Simulation summary

We ran r²SCAN on the (11$\bar{2}$0) surface plane of hexagonal Zn (P6$_{3}$/mmc) (15.7 Å slab, relaxed in the 1×1 cell, cut between atomic planes 1.30 Å apart, on one of the slab's two faces, for the outermost Zn atom) (remark: may depend on the slab's thickness) and found that its outward displacement from the ideal bulk position is -0.24 Å, its in-plane displacement from the bulk position, smallest of 2 distinct values is 1.14 Å, its in-plane shift from the bulk-terminated position, upper of its 2 distinct values is 1.24 Å, its QTAIM atomic charge is 0.01 e, its smaller of the 2 distinct shortest Zn–Zn distances is 2.474 Å and its larger of the 2 distinct shortest Zn–Zn distances is 2.478 Å.

When the (0001) surface plane of hexagonal BeO (P6$_{3}$mc) (wurtzite structure, slab thickness 21.9 Å, 1×1 cell relaxed, cleavage across the 1.65 Å interplanar gap, Be and O terminations, Be-terminated side, O site 0.47 Å beneath the surface atom) is calculated with r²SCAN (remark: may depend on the slab's thickness), the outward displacement from the ideal bulk position is 0.07 Å, the lateral displacement relative to the bulk-terminated position is 0.00 Å, the QTAIM atomic charge is -1.97 e, the minimum O-Be distance is 1.626 Å and the local magnetic moment is 0.00 μ_B.

We ran GGA-PBEsol on the close-packed ledge of type A, with a fourfold microfacet, on (111)-oriented surfaces of cubic Co (Fm$\bar{3}$m) (10-fold coordinated Co atom (neighbors within 2.94 Å) on the stepped (112) surface with 5.7 Å wide terraces and unreconstructed single-layer steps) and found that its displacement Δz from the ideal bulk site along the outward normal of the vicinal surface is 0.05 Å, its mean bond strain with respect to the bulk crystal is 0.0 %, its ε$_{d}$ − E$_{F}$ (occupied states only) is -2.15 eV and its local magnetic moment is 1.70 μ_B.

When the (210) surface plane of cubic NiAl (Pm$\bar{3}$m) (relaxed 1×1 slab with Ni and Al terminations, thickness 15.4 Å, interlayer spacing at the cut 0.64 Å, Al-terminated surface, Ni at a depth of 1.79 Å from the outermost atom) is calculated with r²SCAN (remark: r2SCAN probably overstates the clean faces' magnetism), the outward displacement from the ideal bulk position is 0.06 Å, the lateral displacement relative to the bulk-terminated position is 0.06 Å, the QTAIM atomic charge is -1.93 e and the minimum Ni-Al distance is 2.444 Å.